compound & space group & case & method & remark & result \\
\hline
Pt2PdGa & Fmmm & - & BLYP & - & N(E) within ~0.2 eV of EF 0.595 states/eV per atom \\
TiAg5 & P4/mmm & lattice parameters set to ZrAg5 values & LDA (VWN) & - & calculated VBM–CBM gap 0.00 eV \\
Cs2Mg2CuAgSe4 & C2/m & - & mBJ & doubtful & reciprocal of the direction-averaged inverse hole effective mass 1.442 m0 \\
NaInS2 & R3m & - & PET-OMat-S (machine-learned potential) & - & compression modulus 46 GPa \\
Sr3SSe2 & P-3m1 & - & optB86b-vdW & - & cell volume per atom 29.2 Å3/atom \\
Sr2SnF8 & C2/m & - & r²SCAN & - & electron effective mass 0.74 m0 \\
Pb4Cd2Se5Te & P-3m1 & - & r²SCAN+SOC & - & enthalpy of formation -0.55 eV per atom \\
CaHgO2 & P6_3/mmc & - & vdW-DF2 & without LO-TO splitting & highest Γ-point phonon frequency 651 cm^-1 \\
BaSiClF5 & I4mm & - & LDA & - & cell volume per atom 20.5 Å3/atom \\
LiCu3 & Pm-3m & - & GGA-PBEsol & - & lowest ω_opt(Γ) (< 0 if imaginary) 174.4 cm^-1 \\
SrCa2LaNi & P4/mmm & - & optB86b-vdW & - & cell volume per atom 35.1 Å3/atom \\
Ni3Sn & P6_3/mmc & biaxially strained by +1.6% in the (0001) plane & PET-OMAD-S (machine-learned potential) & - & lowest ω_opt(Γ) (< 0 if imaginary) 93.34 cm^-1 \\